DFT results

- antipolar orthorhombic (Pbca) HfO2 with Ba on 3.12% of the cation sites and compensating vacancies on 1.56% of the O sites, clamped to the polar phase's (001) plane at +1% biaxial strain, in its own lowest orientation, one quasi-random Hf31BaO63 cell: r²SCAN+rVV10 effective coordination number of Ba 7.3, mean bond length of Ba 2.626 Å, effective coordination number of Hf 6.7, mean bond length of Hf 2.133 Å, effective coordination number of O 3.3, mean bond length of O 2.132 Å